phonons alone in PBEsol, at 300 K gives Mo₅Nb₆Hf in P3m1, #156 a mean free path of electrons at 300 K of 6.9 nm.

phonons alone in PBEsol, at 300 K gives Pd₂Na₄O in C2/c, #15 a mean free path of electrons at 300 K of 25.1 nm.

phonons alone in PBEsol, at 300 K gives Zr₂ScB₂N₂ in R-3m, #166 a mean free path of electrons at 300 K of 15.7 nm.

phonons alone in PBEsol, at 300 K gives Os₄TaHfSc₂ in P4/mmm, #123 a mean free path of electrons at 300 K of 41.3 nm.

phonons alone in PBEsol, at 300 K predicts that SrCaN in R3m has a mean free path of electrons at 300 K of 31.8 nm.

phonons alone in PBEsol, at 300 K predicts that LiPdGa in P-3m1 has a mean free path of electrons at 300 K of 12.0 nm.

phonons alone in PBEsol, at 300 K gives Mg2InB2 in P-6m2 a mean free path of electrons at 300 K of 19.8 nm.

phonons alone in r2SCAN, at 300 K predicts that Ag₄MgCa in F-43m, #216 has a mean free path of electrons at 300 K of 10.8 nm.